First-principles data

According to r2SCAN, orthorhombic perovskite NaZnF3 has a theoretical density of 4.18 g/cm^3, a signed distance to the hull of all other phases (positive above) of -28 meV per atom and a cohesive energy E_c of 3.81 eV atom⁻¹. At the PBE level, Li2YNiSi2 (Cmcm, orthorhombic) shows a theoretical density of 3.54 g/cm^3, a cohesive energy E_c of 4.01 eV atom⁻¹ and a total density of states (TDOS) at E_F of 0.36 per eV per atom. According to r2SCAN+D4, C6H12PON3 (R3m, rhombohedral) has a theoretical density of 1.60 g/cm^3 and a signed distance to the hull of all other phases (positive above) of 229 meV per atom. According to r2SCAN, Ca2Rh2PdSi (C2/m, monoclinic) has a theoretical density of 6.68 g/cm^3, a signed distance to the hull of all other phases (positive above) of 30 meV per atom, a cohesive energy E_c of 4.74 eV atom⁻¹ and a total density of states (TDOS) at E_F of 0.48 per eV per atom.